DFT results

Formula, System, Method, Remark, Result
amorphous indium gallium zinc oxide with an atomic ratio of In:Ga:Zn = 3:1:1, O atom (of those within 4 Å) whose 1s level changes most at an O vacancy (charge +2), HSE06 ΔSCF on r²SCAN geometries, "not checked against measurements; a learned potential made the glass; without the cell's charged background, about 0.2 eV higher per unit of positive charge; some sites aren't minima in HSE06; some sites include a lasting rearrangement of the glass", "avg. ΔBE(O 1s) (4 sites bonded to 4 In, vs. mean O BE of the defect-free film) 0.52 eV; mean O 1s binding energy of the 5 sites bound to 1 In, 1 Ga and 1 Zn minus that of all O atoms in the defect-free film 0.19 eV"
pristine (010) facet of β-phase Ga2O3, "O atom (bonded to H and C; donating an H bond to O) of intact adsorbed acetic acid, areal coverage of 0.73 per square nanometer", PBEsol ΔSCF on r²SCAN+rVV10 geometries, "not checked against measurements; the surface is metastable, as it has a lower form; at best metastable, as a reacted form is lower; a bond of the surface opens", ΔBE(O 1s) vs. O bonded to H and C in AcOH(g) -2.61 eV
amorphous phase of InGaZnO4 (3 K/ps quench), "O atom (neighbours Ga at 1.84 Å (which has 4 O), In at 2.16 Å (4 O), In at 2.19 Å (6 O), In at 2.44 Å (6 O); 2.66 Å from the defect) at an O vacancy (charge +2; the missing O was bonded to 2 In, 1 Ga and 1 Zn; nearest metals Zn at 2.3 Å, Ga at 2.3 Å, In at 2.4 Å, In at 2.4 Å and Zn at 3.7 Å)", LAK ΔSCF on r²SCAN geometries, "not checked against measurements; a learned potential made the glass; without the cell's charged background, about 0.2 eV higher per unit of positive charge", O 1s BE shift vs. mean O BE of the defect-free film 0.38 eV
amorphous Ga-Zn oxide (Ga:Zn = 1:2), O atom (of those within 4 Å) whose 1s level changes most at an O vacancy (charge +2), r²SCAN ΔSCF, "not checked against measurements; a learned potential made the glass; without the cell's charged background, about 0.2 eV higher per unit of positive charge; most sites include a lasting rearrangement of the glass", "relative O 1s binding energy (O mean in the defect-free film set to zero), mean across the 10 sites with 1 Ga + 3 Zn coordination 0.29 eV"